Hf4RhAu [P4/mmm], neutral Rh vacancy, 24-atom cell by DFT (PBEsol) => DOS within ~0.4 eV of E_F 0.622 states/eV per atom
MgZrPtAg [F-43m], Ta substituting for Zr, 1 in 8 by DFT (r2SCAN) => DOS within ~0.4 eV of E_F 0.579 states/eV per atom
4Ha-NbSe2, Zr on the Nb site (site 3 of 3), site fraction 1/12 by r2SCAN+D3(BJ) => DOS within ~0.4 eV of E_F 0.698 states/eV per atom
Ga2Fe2YC [P4/mmm, tetragonal], neutral C vacancy defect, 24-atom supercell by DFT (r2SCAN) (remark: doubtful: the cells may be in different spin or electronic states, so their differences needn't come from the stated change) => DOS within ~0.4 eV of E_F 0.495 states/eV per atom, total magnetization of the cell 16.33 Bohr magnetons